First-principles data

When the Zr-Co-In compound Zr3Co8In in P3m1, #156 is calculated with DFT-r2SCAN (remark: the magnetic order is undecided), the net magnetic moment μ is 0.87 μB per atom.
We ran DFT-HSE06 on ordered Cd0.8Zn0.2O in R3m, #160 and found that its net magnetic moment μ is 0.00 μB per atom.
We ran DFT-r2SCAN on Ti2CAs in P63/mmc, #194 and found that its net magnetic moment μ is 0.00 μB per atom.
We ran r2SCAN+rVV10 on NaCl-type yttrium arsenide and found that its net magnetic moment μ is 0.00 μB per atom.
When Hf3Ge2 in P4/mbm is calculated with DFT-r2SCAN, the net magnetic moment μ is 0.00 μB per atom.
When Hf2ZrGeO8 in I-42m is calculated with r2SCAN+rVV10, the net magnetic moment μ is 0.00 μB per atom.
We ran DFT-r2SCAN on Ge5Te6 in R-3m, #166 and found that its net magnetic moment μ is 0.00 μB per atom.
When MnSn(PO4)2 in C2/m, #12 is calculated with r2SCAN+U, the net magnetic moment μ is 0.00 μB per atom.
We ran DFT-r2SCAN on the La-Co-Ga compound LaCo2Ga5 in Immm, #71 (remark: the magnetic order is undecided) and found that its net magnetic moment μ is 0.00 μB per atom.
We ran DFT-HSE06 on wurtz-stannite Cu2CdSiSe4 and found that its net magnetic moment μ is 0.00 μB per atom.
We ran DFT-r2SCAN on Hf4C3N in R-3m, #166 and found that its net magnetic moment μ is 0.00 μB per atom.
We ran DFT-r2SCAN on δ-AuSn in P63/mmc and found that its net magnetic moment μ is 0.00 μB per atom.
We ran DFT-r2SCAN on Y3Ni2Ga7 in Cmmm and found that its net magnetic moment μ is 0.00 μB per atom.
When the Fe-Al-Sn compound Fe3Al3Sn2 in P-1, #2 is calculated with DFT-r2SCAN, the net magnetic moment μ is 0.00 μB per atom.
We ran DFT-r2SCAN on the manganese copper boride Mn2CuB2 in Cmmm, #65 and found that its net magnetic moment μ is 0.00 μB per atom.
We ran DFT-r2SCAN on the calcium iron cobalt boride Ca2FeCoB2 in P-4m2, #115 (remark: the magnetic order is undecided) and found that its net magnetic moment μ is 0.00 μB per atom.
We ran DFT-r2SCAN on the Ru-Pd-Ga compound Ru3PdGa4 in P4/mmm, #123 and found that its net magnetic moment μ is 0.00 μB per atom.
We ran DFT-r2SCAN on alpha-AgF2 in Pbca and found that its net magnetic moment μ is 0.00 μB per atom.
When hexagonal perovskite cesium magnesium chloride is calculated with DFT-r2SCAN, the net magnetic moment μ is 0.00 μB per atom.
We ran DFT-r2SCAN on the hafnium cobalt silicide Hf3Co2Si3 in Cmcm, #63 (remark: the magnetic order is undecided) and found that its net magnetic moment μ is 0.16 μB per atom.
We ran r2SCAN+D4 on ZrVI6 in P-31m and found that its net magnetic moment μ is 0.00 μB per atom.
We ran DFT-r2SCAN on Th4BS3 in Cmmm and found that its net magnetic moment μ is 0.00 μB per atom.
We ran DFT-r2SCAN on the Ti-Bi compound Ti3Bi in Cmcm, #63 and found that its net magnetic moment μ is 0.00 μB per atom.
We ran DFT-r2SCAN on rocksaline MgWN2 and found that its net magnetic moment μ is 0.00 μB per atom.
When the Fe-Co compound FeCo3 in P-6m2, #187 is calculated with DFT-r2SCAN, the net magnetic moment μ is 2.01 μB per atom.
We ran DFT-r2SCAN on Ga4GeO7 in Pmn21, #31 and found that its net magnetic moment μ is 0.00 μB per atom.
We ran DFT-PBEsol on rock-salt yttrium antimonide in Fm-3m, #225 and found that its net magnetic moment μ is 0.00 μB per atom.
When W2C (ditungsten carbide) in Pbcn, #60 is calculated with DFT-PBEsol, the net magnetic moment μ is 0.00 μB per atom.
We ran r2SCAN+U+rVV10 on Fe19Si12O48 in P-1, #2 and found that its net magnetic moment μ is 0.03 μB per atom.
When LiBi4Nb3O14 in C2/c is calculated with DFT-r2SCAN, the net magnetic moment μ is 0.00 μB per atom.
We ran DFT-HSE06 on ZnCN2 (zinc cyanamide) in I-42d, #122 and found that its net magnetic moment μ is 0.00 μB per atom.
We ran DFT-r2SCAN on the thorium osmium carbide Th3OsC3 in Cmcm, #63 and found that its net magnetic moment μ is 0.00 μB per atom.